Calculated properties

Boltzmann equation in r²SCAN run on AlLiH₄ (Cmmm), temperature: 300 finished: average phonon broadening relative to mode frequency at 300 K from the BTE with the r2SCAN functional = 8.2 %